First-principles data

Formula & System & Theory & Shortest Zr-N distance to the leaving ligand in the reactant [Å] & Longest Zr-N distance to the leaving ligand in the reactant [Å] & Total Wiberg-Mayer bond order to the leaving ligand & Bader charge on the leaving ligand in the reactant [e] & Electronic dissociation energy to unrelaxed fragments [kJ/mol] \\
\hline
the gas-phase reaction Zr(NMe2)3(Me-amd) → Zr(NMe2)3 + Me-amd & Me-amd: N,N'-dimethylacetamidinato & PBE0-D3(BJ) & 2.224 & 2.320 & 0.94 & -0.66 & 503 \\
gas-phase reaction Zr(NMe2)3(iPr-amd) → Zr(NMe2)3 + iPr-amd & iPr-amd: N,N'-diisopropylacetamidinato & PBE0-D3(BJ) & 2.229 & 2.328 & 0.92 & -0.67 & 519 \\